Relaxed structures from a DFT study of vanadium (V, which isn't a vacancy) on B's site in BN (F-43m)

They can include metastable forms, forms that only their symmetry keeps from distorting, and reference structures, such as a clean host or a free molecule. Many lattices were held, and may come from another functional. Learned potentials proposed many of the starting structures, and made any amorphous part.

A supercell with the defect (107 B, 108 N and 1 V atoms, charge -1, net moment 3 μB), relaxed in HSE06:
216
Lattice="0 10.8294 0 -10.8294 0 0 0 0 10.8294" pbc="T T T"
B -3.61 0 0
B -9.001 1.829 0.02
B -5.415 1.807 0
B -7.205 3.625 0.003
B -9.022 5.414 0
B -5.416 5.413 0
B -1.807 5.413 -0.001
B -3.63 7.2 0.004
B 0 7.219 0
B -5.416 9.022 -0.001
B -1.852 8.977 0.036
V -0.038 10.793 0.036
N -6.313 0.906 0.905
N -2.712 0.898 0.902
N -8.082 2.747 0.906
N -4.514 2.711 0.904
N -0.899 2.713 0.899
N -9.924 4.516 0.905
N -6.309 4.521 0.904
N -2.711 4.514 0.904
N -8.118 6.315 0.904
N -4.524 6.306 0.905
N -0.906 6.313 0.906
N -9.931 8.117 0.902
N -6.315 8.118 0.904
N -2.757 8.073 0.912
N -8.117 9.931 0.899
N -4.516 9.924 0.906
N -9.764 1.066 1.056
N -1.103 9.726 1.104
B -8.99 0.037 1.838
B -5.416 0.001 1.807
B -10.792 1.84 1.839
B -7.206 1.817 1.812
B -3.608 1.802 1.804
B -9.013 3.624 1.812
B -5.413 3.613 1.807
B -1.802 3.609 1.802
B -7.217 5.417 1.807
B -3.614 5.409 1.808
B 0.001 5.413 1.807
B -9.027 7.221 1.804
B -5.42 7.216 1.808
B -1.818 7.201 1.819
B -7.221 9.027 1.802
B -3.629 9.011 1.818
B -0.035 8.977 1.852
B -1.852 10.794 1.853
N -8.084 0.909 2.745
N -4.516 0.904 2.712
N -0.902 0.898 2.713
N -9.92 2.746 2.745
N -6.309 2.715 2.714
N -2.707 2.707 2.707
N -8.115 4.52 2.714
N -4.513 4.511 2.71
N -0.904 4.514 2.711
N -9.926 6.314 2.712
N -6.318 6.317 2.71
N -2.716 6.305 2.716
N -8.123 8.123 2.707
N -4.524 8.113 2.716
N -9.931 9.927 2.713
N -6.315 9.926 2.711
N -0.911 8.072 2.757
N -2.757 9.918 2.757
B -7.205 0.005 3.623
B 0 0 3.61
B -9.015 1.814 3.623
B -5.413 1.807 3.612
B -1.804 1.802 3.608
B -10.825 3.624 3.624
B -7.216 3.614 3.613
B -3.609 3.608 3.609
B -9.022 5.417 3.612
B -5.416 5.414 3.611
B -1.808 5.409 3.614
B -7.221 7.221 3.609
B -3.615 7.214 3.615
B -0.004 7.2 3.63
B -9.027 9.026 3.609
B -5.42 9.022 3.614
B -1.818 9.011 3.629
B -3.63 10.825 3.63
N -9.924 0.905 4.514
N -6.309 0.905 4.52
N -2.712 0.904 4.516
N -8.115 2.714 4.52
N -4.512 2.71 4.512
N -0.904 2.711 4.514
N -9.925 4.52 4.52
N -6.315 4.514 4.514
N -2.71 4.511 4.513
N -8.12 6.317 4.512
N -4.515 6.314 4.515
N -0.905 6.305 4.524
N -9.926 8.118 4.516
N -6.318 8.119 4.513
N -2.716 8.113 4.524
N -8.118 9.926 4.514
N -4.524 9.925 4.524
N -0.906 9.924 4.516
B -9.022 0.001 5.415
B -5.416 0 5.416
B -1.807 0.001 5.416
B -7.216 1.807 5.418
B -3.612 1.807 5.413
B 0.001 1.807 5.415
B -9.022 3.613 5.418
B -5.415 3.611 5.415
B -1.807 3.613 5.412
B -7.219 5.414 5.415
B -3.611 5.414 5.416
B 0 5.413 5.416
B -9.022 7.217 5.413
B -5.416 7.218 5.416
B -1.808 7.215 5.42
B -7.217 9.022 5.413
B -3.614 9.022 5.42
B 0.001 9.022 5.416
N -8.117 0.904 6.313
N -4.52 0.905 6.309
N -0.905 0.906 6.313
N -9.925 2.712 6.313
N -6.317 2.71 6.317
N -2.714 2.715 6.309
N -8.119 4.512 6.317
N -4.514 4.514 6.315
N -0.904 4.521 6.308
N -9.925 6.309 6.309
N -6.315 6.315 6.316
N -2.71 6.317 6.319
N -8.115 8.115 6.309
N -4.513 8.119 6.319
N -0.904 8.118 6.315
N -9.924 9.924 6.313
N -6.309 9.925 6.309
N -2.711 9.926 6.315
B -10.826 0.003 7.218
B -3.624 0.005 7.205
B -9.027 1.802 7.218
B -5.418 1.807 7.216
B -1.812 1.817 7.205
B -7.221 3.609 7.221
B -3.613 3.614 7.216
B -0.003 3.625 7.204
B -9.022 5.412 7.216
B -5.415 5.414 7.219
B -1.807 5.417 7.217
B -10.825 7.206 7.205
B -7.215 7.216 7.216
B -3.609 7.221 7.221
B -9.013 9.018 7.206
B -5.413 9.022 7.217
B -1.802 9.027 7.221
B -7.205 10.826 7.205
N -9.927 0.902 8.11
N -6.313 0.904 8.117
N -2.745 0.91 8.084
N -8.122 2.708 8.122
N -4.52 2.714 8.115
N -0.906 2.748 8.082
N -9.925 4.517 8.117
N -6.317 4.512 8.119
N -2.714 4.521 8.115
N -8.115 6.31 8.115
N -4.512 6.317 8.12
N -0.904 6.315 8.119
N -9.92 8.085 8.084
N -6.309 8.115 8.115
N -2.706 8.123 8.123
N -8.082 9.923 8.082
N -4.514 9.926 8.119
N -0.899 9.931 8.117
B -5.415 0.001 9.022
B -1.838 0.037 8.988
B -7.218 1.802 9.027
B -3.623 1.814 9.015
B -0.02 1.83 9
B -9.027 3.612 9.027
B -5.418 3.613 9.022
B -1.812 3.624 9.012
B -7.216 5.412 9.022
B -3.612 5.417 9.022
B 0.001 5.414 9.022
B -9.015 7.206 9.015
B -5.413 7.217 9.022
B -1.804 7.221 9.027
B -10.792 8.991 8.989
B -7.206 9.018 9.013
B -3.608 9.026 9.027
B -9.001 10.809 9
N -1.056 1.067 9.762
N -9.764 9.774 9.763
N -8.11 0.902 9.927
N -4.514 0.905 9.925
N -9.927 2.719 9.927
N -6.313 2.712 9.925
N -2.745 2.746 9.92
N -8.117 4.517 9.925
N -4.52 4.52 9.925
N -0.905 4.516 9.924
N -9.924 6.315 9.925
N -6.309 6.309 9.925
N -2.712 6.314 9.926
N -8.084 8.085 9.92
N -4.516 8.118 9.926
N -0.902 8.117 9.931
N -6.313 9.924 9.924
N -2.712 9.928 9.931
B -7.218 0.003 10.826
B -1.838 1.841 10.792
B -10.826 3.612 10.826
B -3.624 3.624 10.825
B -7.205 7.206 10.825
B -8.99 8.991 10.792
